1. Hf5C4N in Immm, (010) surface, 4.6 Å film: GGA-PBEsol density of states N(E) averaged over approximately E<sub>F</sub> ± 0.2 eV 0.263 states/eV per atom